Calculated properties

rutile TiO2 supercell (16 formula units) containing 1 oxygen vacancy and 2 Al substituting for Ti, lowest arrangement found, (110) film at -1% biaxial strain, space group Fmm2 / DFT-LDA (remark: not checked against measurements; the rutile cell can't hold a distortion that may lower it; for one orientation of the dopants) / deformation energy vs. the unstressed lattice 10.5 meV per formula unit / ½(σ_11 + σ_22) in the film plane (positive when tensile) -5.8 GPa
anatase-phase TiO2 in which hafnium replaces 1 of the titanium atoms in 8 formula units, P1 phase, (101) film, biaxial strain of +2% / DFT-LDA (remark: not checked against measurements) / deformation energy vs. the unstressed lattice 25.3 meV per formula unit / ½(σ_11 + σ_22) in the film plane (positive when tensile) 5.8 GPa
TiO2 in the rutile structure, (100) film strained 50% of the way to the lattice of RuO2, space group Pnn2 / GGA-PBEsol (remark: not checked against measurements) / deformation energy vs. the unstressed lattice 22.1 meV per formula unit / ½(σ_11 + σ_22) in the film plane (positive when tensile) 3.2 GPa / in-plane strain ε_∥ applied via the basal lattice parameter (> 0 for tension) -1.38 % / in-plane lattice-mismatch strain via c (negative if compressive) 2.63 %
perovskite-structured BaSnO3, pseudomorphic (111) layer, equibiaxial strain +2%, crystal symmetry R-3c / GGA-PBEsol (remark: not checked against measurements; functionals give different space groups) / deformation energy vs. the unstressed lattice 47.5 meV per formula unit / ½(σ_11 + σ_22) in the film plane (positive when tensile) 5.4 GPa
rutile TiO2 supercell (8 formula units) containing 1 oxygen vacancy and 2 La substituting for Ti, most energetically favorable configuration examined, (001) film with -2% biaxial misfit strain, symmetry P1 / DFT-LDA (remark: not checked against measurements; the rutile cell is partly reconstructed) / deformation energy vs. the unstressed lattice 15.1 meV per formula unit / ½(σ_11 + σ_22) in the film plane (positive when tensile) -3.4 GPa
perovskite-structured KNbO3, pseudomorphic (001) layer, equibiaxial strain -2%, crystal symmetry P4mm / GGA-PBEsol (remark: not checked against measurements) / deformation energy vs. the unstressed lattice 26.3 meV per formula unit / ½(σ_11 + σ_22) in the film plane (positive when tensile) -4.3 GPa
perovskite-structured BaZrO3, pseudomorphic (001) layer, equibiaxial strain 0%, crystal symmetry C2/m / GGA-PBEsol (remark: not checked against measurements; its symmetry isn't settled) / deformation energy vs. the unstressed lattice 0.3 meV per formula unit / ½(σ_11 + σ_22) in the film plane (positive when tensile) 0.4 GPa
rutile TiO2, (100) film at -3% biaxial strain, space group Pnnm / DFT-LDA (remark: not checked against measurements) / deformation energy vs. the unstressed lattice 54.1 meV per formula unit / ½(σ_11 + σ_22) in the film plane (positive when tensile) -9.7 GPa
perovskite-structured LaScO3, pseudomorphic (001) layer, equibiaxial strain +1%, crystal symmetry P21/m / GGA-PBEsol (remark: not checked against measurements) / deformation energy vs. the unstressed lattice 12.8 meV per formula unit / ½(σ_11 + σ_22) in the film plane (positive when tensile) 2.9 GPa
perovskite-structured LaLuO3, pseudomorphic (001) layer, equibiaxial strain -3%, crystal symmetry P21/m / DFT-LDA (remark: not checked against measurements) / deformation energy vs. the unstressed lattice 116.2 meV per formula unit / ½(σ_11 + σ_22) in the film plane (positive when tensile) -9.2 GPa
perovskite-phase SrTiO3 with Ba occupying 3 of the Sr sites in 4 formula units, lowest arrangement found, (001) film at -2% biaxial strain, space group P4mm / DFT-LDA (remark: not checked against measurements; for one orientation of the dopants) / deformation energy vs. the unstressed lattice 42.1 meV per formula unit / ½(σ_11 + σ_22) in the film plane (positive when tensile) -6.3 GPa
Be-alloyed rock-salt MgO containing 1 Be in place of Mg per 16 formula units, epitaxial (001) film at -2% misfit strain, monoclinic Cm / GGA-PBEsol (remark: not checked against measurements) / deformation energy vs. the unstressed lattice 14.5 meV per formula unit / ½(σ_11 + σ_22) in the film plane (positive when tensile) -6.6 GPa
perovskite-structured SrTiO3, (110) film at -2% biaxial strain, space group Imm2 / GGA-PBEsol (remark: not checked against measurements) / deformation energy vs. the unstressed lattice 44.6 meV per formula unit / ½(σ_11 + σ_22) in the film plane (positive when tensile) -6.7 GPa
perovskite-structured SrHfO3, orthorhombic Pnma film, (001) epitaxy, isotropic in-plane strain +1% / DFT-LDA (remark: not checked against measurements) / deformation energy vs. the unstressed lattice 13.4 meV per formula unit / ½(σ_11 + σ_22) in the film plane (positive when tensile) 3.3 GPa
TiO2 in the rutile structure, (101) thin film, in-plane strain 25% of that for lattice matching to RhO2, film space group P21/c / r2SCAN+rVV10 (remark: not checked against measurements) / deformation energy vs. the unstressed lattice 0.9 meV per formula unit / ½(σ_11 + σ_22) in the film plane (positive when tensile) -1.3 GPa / in-plane strain ε_∥ applied via the basal lattice parameter (> 0 for tension) -0.61 % / in-plane lattice-mismatch strain via c (negative if compressive) 1.14 %
perovskite-phase SrTiO3 with Ca occupying 4 of the Sr sites in 8 formula units, one quasi-random cell, (001) film at -3% biaxial strain, space group P42mc / DFT-LDA (remark: not checked against measurements; the perovskite cell's tilts and polarity may come from its cation order; for one orientation of the dopants) / deformation energy vs. the unstressed lattice 95.0 meV per formula unit
perovskite KTaO3, (001) film at +3% biaxial strain, space group Amm2 / DFT-LDA (remark: not checked against measurements) / deformation energy vs. the unstressed lattice 130.1 meV per formula unit / ½(σ_11 + σ_22) in the film plane (positive when tensile) 8.8 GPa
perovskite GdScO3, (001) film at +3% biaxial strain, space group Cc / GGA-PBEsol (remark: not checked against measurements) / deformation energy vs. the unstressed lattice 190.2 meV per formula unit / ½(σ_11 + σ_22) in the film plane (positive when tensile) 4.4 GPa
Ruddlesden-Popper Sr3Ti2O7, (001) film clamped to the lattice of SrVO3, space group Ccce / DFT-LDA (remark: not checked against measurements) / deformation energy vs. the unstressed lattice 113.4 meV per formula unit / ½(σ_11 + σ_22) in the film plane (positive when tensile) -5.9 GPa / in-plane biaxial strain (tensile positive) -1.91 %
perovskite-phase SrTiO3 with Ba occupying 4 of the Sr sites in 8 formula units, one quasi-random cell, (001) film at +1% biaxial strain, space group Ama2 / GGA-PBEsol (remark: not checked against measurements; for one orientation of the dopants) / deformation energy vs. the unstressed lattice 5.9 meV per formula unit / ½(σ_11 + σ_22) in the film plane (positive when tensile) 1.6 GPa
Ca2HfO4 in the Ruddlesden-Popper structure, Pbca phase, (001) film at a biaxial misfit strain of -2% / r2SCAN+rVV10 (remark: not checked against measurements) / deformation energy vs. the unstressed lattice 65.4 meV per formula unit / ½(σ_11 + σ_22) in the film plane (positive when tensile) -4.6 GPa
perovskite-phase SrTiO3 with Zr occupying 1 of the Ti sites in 4 formula units, (001) film coherently strained to SrVO3, space group P4 / DFT-LDA (remark: not checked against measurements; for one orientation of the dopants) / deformation energy vs. the unstressed lattice 91.3 meV per formula unit / ½(σ_11 + σ_22) in the film plane (positive when tensile) -9.4 GPa / in-plane biaxial strain (tensile positive) -3.38 %
TiO2 anatase, (001) thin film, in-plane strain 50% of that for lattice matching to SrVO3, film space group I41/amd / r2SCAN+rVV10 (remark: not checked against measurements) / deformation energy vs. the unstressed lattice 2.2 meV per formula unit / ½(σ_11 + σ_22) in the film plane (positive when tensile) 1.8 GPa / in-plane biaxial strain (tensile positive) 0.58 %
rutile TiO2 supercell (8 formula units) containing 1 oxygen vacancy and 2 Al substituting for Ti, most energetically favorable configuration examined, (101) film with -1% biaxial misfit strain, symmetry P1 / r2SCAN+rVV10 (remark: not checked against measurements) / deformation energy vs. the unstressed lattice 6.5 meV per formula unit / ½(σ_11 + σ_22) in the film plane (positive when tensile) -3.6 GPa